DFT results

[r²SCAN+rVV10] hydrogenated amorphous silicon-carbon alloy (a-SiC:H) with 42 at.% H (model composition Si₄₀C₄₄H₆₀), reaction Si-C + H2 → Si-H + H-C of one molecule with one Si-C bond, attack at Si in 4-fold C coordination, breaking a typical 1.89 Å bond to C, which has 2 H and 2 Si nearest neighbors and bond angles of 105°, 107° and 115° with that bond (remark: not checked against measurements; the glass is a bond-switching model): pre-reactive complex energy relative to the separated reactants (free molecule and empty glass) = -0.04 eV
[r²SCAN on r²SCAN+rVV10 geometries] Si₄₄N₆₂H₂₆ supercell representing amorphous SiN:H with 20 at% H, reaction Si-N + CH3OH → Si-OCH3 + H-N of one molecule with one Si-N bond, at one 1.79 Å bond picked for a low transition state and for a low product, with the attacked Si bonded to 1 H and 3 N, and the leaving N to 1 H and 2 Si at angles of 109° and 136° to the bond (remark: not checked against measurements; the glass is a bond-switching model; includes a lasting rearrangement of the glass): pre-reactive complex energy relative to the separated reactants (free molecule and empty glass) = 0.55 eV
[r²SCAN+rVV10] InGaZnO₄ in non-crystalline form, reaction In-O + H2O → In-OH + H-O of one molecule with one In-O bond, at one 2.09 Å bond picked as typical, with the attacked In bonded to 5 O, and the leaving O to 1 Ga, 1 Zn and 1 In at angles of 102° and 137° to the bond (remark: not checked against measurements; a learned potential made the glass; other bonds change too; the search is unsure in glasses with a metal): pre-reactive complex energy relative to the separated reactants (free molecule and empty glass) = -0.39 eV
[r²SCAN+rVV10] phosphosilicate glass with one P to eight Si (modelled as Si32P4O74), reaction P=O + NH3 → P(NH2)-OH of one molecule with one P=O bond, at one 1.45 Å bond picked for a low transition state and for a low product, with the attacked P bonded to 4 O, and the double bond's O to 1 P (remark: not checked against measurements; the glass is a bond-switching model; other bonds change too): pre-reactive complex energy relative to the separated reactants (free molecule and empty glass) = -0.78 eV